First-principles data

compound & symmetry & case & theory & calculated electronic band gap [eV] \\
\hline
Cd$_{6}$S$_{5}$Te & R3, No. 146 & uniaxial strain ε = -0.5% along [1$\bar{1}$00] & HSE & 1.88 \\
MgAl$_{2}$SiO$_{6}$ & R$\bar{3}$, No. 148 & - & r2SCAN+rVV10 & 6.69 \\
PbF4 & C2/c & - & TASK & 2.04 \\
Nb$_{2}$Si$_{3}$C$_{5}$ & I$\bar{4}$m2, No. 119 & - & rMS-RPBEl & 0.00 \\
ordered Ga$_{0.25}$Sc$_{0.25}$Al$_{0.5}$N & I$\bar{4}$m2, No. 119 & - & M11 & 8.05 \\
C$_{14}$H$_{8}$Se$_{2}$ & Pbca, No. 61 & - & r2SCAN+D3(BJ) & 2.71 \\
Ge2N2O & Cmc21 & +2.25% shear strain between [100] and [010] & HSE & 4.53 \\
Mg2YAsO6 & R3 & R3 order with 23% unlike pairs & mBEEF & 4.37 \\